Calculations on Ag at the fcc Rh Σ9 (221)[1-10] symmetric tilt GB (most energetically favourable site, 1 impurity atom per 0.87 nm²) with r²SCAN yield a shortest Ag-Rh distance from the solute of 2.68 Å, a Bader charge of the Ag solute of 0.05 e and a Voronoi volume of the Ag solute of 15.4 Å³.